r2SCAN gives an amorphous Al2O3 layer between Mo(110) electrodes (interface 1) (remark: one small model of the interface) an areal density of Mo-Al bonds from electrode to oxide of 9.8 per nm², a mean length of Mo-Al bonds from electrode to oxide of 2.82 Å, an areal density of Mo-O bonds from electrode to oxide of 15.1 per nm² and a mean length of Mo-O bonds from electrode to oxide of 2.21 Å.